Compound & Space group & System & Theory & Calculated lowest direct bandgap [eV] & observed \\
\hline
Tl$_3$Cd$_2$I$_7$ & Pbam & (010)-oriented surface, film thickness 22.1 Å & DFT (r2SCAN) & 2.271 & - \\
InGa$_4$As$_5$ & Cm & - & HSE12s & 1.159 & Ga0.8In0.2As (alloy, F-43m): band gap 1.13 eV (film, 300 K, direct; epitaxial single crystal on (100) GaAs, n = 1e17-1e18 cm-3, electroreflectance) \\
CdZn$_4$Te$_5$ & Cm & - & DFT (PBEsol) & 1.053 & - \\
BeZn$_3$S$_2$Se$_2$ & R3m & (11$\bar{2}$0)-oriented surface, film thickness 5.7 Å & DFT (r2SCAN) & 2.792 & - \\